the study of adsorption in BEEF-vdW (on RPBE's structures) predicts that the (061) surface of Hf3Zr6N (Cmc2_1, No. 36) (slab: large) has a BEEF-vdW ensemble uncertainty in the F adsorption energy of 0.30 eV.